Compound, Symmetry, Case, Functional, Result, expt.
Ga3NP2, "I-4m2, No. 119", -, r2SCAN, lattice constant a 3.651 Å; lattice constant c 15.26 Å; density 4.655 g/cm³; mean distance to the nearest neighbour 2.192 Å; shortest distance from N to its first shell of neighbours 2.076 Å; longest distance from N to its first shell of neighbours 2.076 Å, -
PdK2S2, "Cmc2_1, No. 36", -, r2SCAN, lattice constant a 3.625 Å; lattice constant b 11.57 Å; lattice constant c 11.88 Å; density 3.317 g/cm³; mean distance to the nearest neighbour 2.701 Å, -
CsF3 (caesium trifluoride), "R-3m, No. 166", -, HSE06, lattice constant a 5.464 Å; lattice constant c 9.381 Å; density 3.901 g/cm³; mean distance to the nearest neighbour 2.018 Å, -
TaTlF6, "Fm-3m, No. 225", -, r2SCAN, lattice constant a 9.430 Å; density 3.956 g/cm³; mean distance to the nearest neighbour 2.020 Å, -
Sn4GeTe5, "I4, No. 79", -, r2SCAN, lattice constant a 9.963 Å; lattice constant c 6.379 Å; density 6.218 g/cm³; mean distance to the nearest neighbour 2.965 Å; shortest distance from Ge to its first shell of neighbours 2.767 Å; longest distance from Ge to its first shell of neighbours 3.073 Å, -
BaSrCa2Sb2O, I4mm, -, HSE06, lattice constant a 4.837 Å; lattice constant c 17.48 Å; density 4.585 g/cm³; mean distance to the nearest neighbour 2.808 Å; shortest distance from Ca to its first shell of neighbours 2.423 Å; longest distance from Ca to its first shell of neighbours 2.423 Å, -
SnCuY3S7, "P6_3, No. 173", biaxially strained by +2% in the (0001) plane, r2SCAN, lattice constant a 9.931 Å; lattice constant c 6.100 Å; density 4.292 g/cm³; mean distance to the nearest neighbour 2.423 Å; shortest distance from Cu to its first shell of neighbours 2.227 Å; longest distance from Cu to its first shell of neighbours 2.227 Å, "unstrained SnCuY3S7 (hexagonal, P63): a = 9.67 Å, density = 4.468 g/cm³ (calculated from X-ray cell)"
GaVHf, "P4/nmm, No. 129", -, r2SCAN, lattice constant a 3.716 Å; lattice constant c 7.261 Å; density 9.906 g/cm³; mean distance to the nearest neighbour 2.654 Å; mean distance from V to its 8 nearest neighbours 2.623 Å, -